DFT results

| crystal | symmetry | system | theory | remark | surface energy γ [J/m^2] |
|---|---|---|---|---|---|
| (001)-oriented cubic ZnO₂ surface | - | 7.3 Å thick film | DFT (PBEsol) | - | 0.71 |
| (001)-oriented ZrHg₃Se₂Br₆ surface | P2₁/c | 6.8 Å thick film | HSE06 hybrid DFT | - | 0.16 |
| (110)-oriented Pd₂Sc₃Mg surface | P4/mmm | 11.9 Å thick film | DFT-LDA | doubtful: it includes the strain energy of another functional's geometry | 1.31 |
| (100)-oriented ZnScMg₂ surface | I4/mmm | 6.8 Å thick film | SOGGA | doubtful: it includes the strain energy of another functional's geometry | 1.24 |